First-principles data

compound & system & functional & remark & binding energy per atom against isolated adatoms (positive if bound) [eV] & energy to detach one atom as an isolated adatom [eV] & energy per atom relative to the bulk metal [eV] & binding energy per atom against free atoms (positive if bound) [eV] & energy to split into adsorbed clusters of 2 and 2 atoms [eV] \\
\hline
adsorbed palladium cluster of 4 atoms on clean AlN(10-10) & lowest form found, unreacted with the surface & PBEsol & the same calculation in r2SCAN+rVV10 missed its lab check & 0.40 & 0.68 & 0.98 & 3.46 & 0.77 \\